| Compound | System | Theory | Remark | Result |
|---|---|---|---|---|
| HfO2(001) (monoclinic, hydroxylated, bridging OH at 7.6 nm⁻²) | C atom (in C7H12HfNO; bonded to H, 2 C and Hf; one of 5 alike) of the adsorbed product of the step O-Hf(C5H5)(NMe2)2* + H2O → O-Hf(C5H5)(NMe2)(OH)* + HNMe2 (earlier: HfCp(NMe2)3 binds at O-H and loses NMe2 as HNMe2), at a coverage of 0.95/nm² | PBEsol ΔSCF on r2SCAN+rVV10 geometries | not checked against measurements; the product may have lower forms | core-level C 1s binding-energy shift (relative to C bonded to H, 2 C and Hf in gaseous HfCp(NMe2)3) -0.03 eV |
| α-cristobalite SiO2(101) with 4.9 single silanols per nm² | C atom (bonded to 3 H and C; one of 6 alike) of intact adsorbed Al(iPr)3, coverage 0.61 per nm² | r2SCAN ΔSCF on r2SCAN+rVV10 geometries | not checked against measurements | core-level C 1s binding-energy shift (relative to C bonded to 3 H and C in gaseous Al(iPr)3, a mean over 6 such atoms) -1.05 eV; initial-state part of the C 1s shift (relative to C bonded to 3 H and C in gaseous Al(iPr)3, a mean over 6 such atoms) -0.30 eV; final-state (screening) part of the C 1s shift (relative to C bonded to 3 H and C in gaseous Al(iPr)3, a mean over 6 such atoms) -0.75 eV |
| α-Al2O3 (0001) (hydroxylated, bridging OH: 15.3 nm⁻²) | C atom (in C2H5Al; bonded to 2 H and Al) of the adsorbed product of the step O-AlMe2* + O → O-AlMe(CH2)* + OH (earlier: AlMe3 monomer binds at O-H and loses Me as CH4), at a coverage of 0.73/nm² | HSE06 ΔSCF on r2SCAN+rVV10 geometries | not checked against measurements; the product may have lower forms; less sure, as electrons probably drifted into a level that the hole pulls down; about the mean of a spin-split line | core-level C 1s binding-energy shift (relative to C bonded to 3 H and Al in gaseous AlMe3) -1.29 eV |